Simulation summary

BEEF-vdW predicts that rhombohedral CsHgN3O6 [R3, rhombohedral] has a mean electron mass of 0.35 m_e.
HSE06 predicts that MgSc2Se4 [P-42m] has a mean electron mass of 1.31 m_e.
HSE06+D3 predicts that rhombohedral CO2 [R-3c, rhombohedral] has a mean electron mass of 0.70 m_e.
HSE06+D3 gives C2HgN2O2 [C2/m] (remark: doubtful) a mean electron mass of 2.29 m_e.
PBEsol predicts that trigonal GaGeP [P3m1, trigonal] has a mean electron mass of 0.16 m_e.
r²SCAN+D3(BJ) predicts that monoclinic C4H10Se [P21, monoclinic] (at 4 GPa) has a mean electron mass of 0.92 m_e.
PBEsol gives tetragonal ordered Hf0.5Ti0.5S2 [I-4, tetragonal] a mean electron mass of 1.23 m_e.
optPBE-vdW predicts that monoclinic ordered GeSe0.75Te0.25 [Pm, monoclinic] (+1.6% uniaxial strain along [010]) (remark: doubtful) has a mean electron mass of 0.23 m_e.
LDA gives trigonal AsCaO6V [P312, trigonal] a mean electron mass of 0.96 m_e.
HSEsol gives trigonal ordered Na0.5K2.5P [P3m1, trigonal] a mean electron mass of 0.16 m_e.
PBEsol gives cubic BiBr6Cs2In [Fm-3m, cubic] a mean electron mass of 0.08 m_e.
SG4 gives C12H14N4O6Zn [P-1] (at 2 GPa) a mean electron mass of 1.63 m_e.
PBEsol gives rhombohedral BeHgTe4Zn2 [R3m, rhombohedral] a mean electron mass of 0.07 m_e.
rev-vdW-DF2 predicts that monoclinic C2H6Hg [P21/c, monoclinic] (at 0.5 GPa) has a mean electron mass of 0.84 m_e.
SCAN+rVV10 gives Pb2Sn2HgS5 [Cm] (+1% biaxial strain in the (001) plane) a mean electron mass of 0.33 m_e.
PBEsol predicts that rhombohedral Au3BiNa2PRb [R3m, rhombohedral] (remark: doubtful: the gap is so narrow that the bands may be inverted) has a mean electron mass of 0.17 m_e.
AM05 gives tetragonal ordered Ga0.5Al0.5As [P-4m2, tetragonal] a mean electron mass of 0.07 m_e.
HSE06+D3(BJ) gives CBr4N2S3 [Pna21] (at 1 GPa) a mean electron mass of 4.32 m_e.
PBEsol gives tetragonal CsHI2 [I4/mcm, tetragonal] (-1% uniaxial strain along [100]) a mean electron mass of 0.71 m_e.
LDA gives tetragonal ordered Ba0.5Ca0.5SnO3 [P4/mmm, tetragonal] a mean electron mass of 0.17 m_e.
PBEsol gives orthorhombic Mg2O4Ti [Imma, orthorhombic] a mean electron mass of 1.64 m_e.
r²SCAN+rVV10 predicts that tetragonal ordered Sn0.625Ge0.375O [P4mm, tetragonal] (+1.5% biaxial strain in the (001) plane) has a mean electron mass of 0.26 m_e.
r²SCAN+D3(BJ)-ATM gives triclinic C20Cl14N4 [P-1, triclinic] (at 3 GPa) a mean electron mass of 1.71 m_e.
HSE06+D3(BJ) gives triclinic N [P-1, triclinic] (-0.75% uniaxial strain along [010]) a mean electron mass of 1.21 m_e.
PBEsol+SOC predicts that tetragonal ClGdO4Sb2 [P4/mmm, tetragonal] has a mean electron mass of 0.26 m_e.
PBEsol gives Zn2MoO5 [C2] (remark: doubtful: two programs disagree under PBEsol) a mean electron mass of 2.11 m_e.
r2SCAN gives YCuS2 [C2/m] (on the lattice of YCuSe2) (remark: doubtful) a mean electron mass of 1.13 m_e.
PBEsol gives rhombohedral ordered Cd0.25Zn0.75Se0.5Te0.5 [R3m, rhombohedral] a mean electron mass of 0.07 m_e.
r2SCAN gives MgLa2SiO6 [R-3] (-1.2% biaxial strain in the (0001) plane) a mean electron mass of 0.74 m_e.
PBEsol predicts that CsKSe [P4/nmm] has a mean electron mass of 0.27 m_e.
PBEsol predicts that an atomically thin sheet of ordered W0.5Mo0.5S1.5Te0.5 (+3.2% biaxial strain in its plane) has a mean electron mass of 0.37 m_e.
r2SCAN gives rhombohedral InS2Sc [R-3m, rhombohedral] a mean electron mass of 0.87 m_e.